DFT results

| Formula | Symmetry | System | Functional | Result |
|---|---|---|---|---|
| BiSbTe2Se2 | Cm | temperature: 600, bands: hse06, carriers: electrons, doping: 19 | strained cells' stresses (r²SCAN+rVV10) | longitudinal elastic modulus (AMSET input) 43 GPa |
| ZrN | R-3m | - | DFT (r2SCAN) | r2SCAN resistivity of a square wire of width 8 nm at 300 K 23.5 μΩ cm |
| Tl2ReO3F3 | P3m1 | - | r²SCAN+rVV10 | V/N 15.7 Å^3/atom |
| Sr15LaBi12Br4 | Im-3m | - | r²SCAN+rVV10 | modulus of elasticity in shear 12 GPa; E 31 GPa |